DFT results

ordered CoTeBr<sub>0.5</sub>Cl<sub>0.5</sub> (Pmm2) was studied in HSE06, where its sizes of the largest moments within atomic spheres (Co) equals 0.79 μB.
LiMnIn<sub>2</sub>Br<sub>5</sub> (Cmc2<sub>1</sub>) was studied in HSE06, where its sizes of the largest moments within atomic spheres (Mn) equals 4.57 μB.
Within HSE06, Na<sub>2</sub>PbUCl<sub>8</sub> (P2/m) is found to have a sizes of the largest moments within atomic spheres (U) of 1.88 μB.
Within HSE06, MgCrV(PO4)2(OH)2 (P-1) is found to have a sizes of the largest moments within atomic spheres (Cr) of 2.47 μB and a sizes of the largest moments within atomic spheres (V) of 1.56 μB.